Formula, Symmetry, Method, Hole mass within layers [m_e], Hole density of states mass [m_e], Effective density of valence states at 300 K [per cm³], Distance to the next valence band of its spin [eV], Distance to the valence top of the other spin [eV]
CrVS4, C2, r2SCAN+rVV10, 2.1, 1.4, 4.3e+19, 0.28, 0.16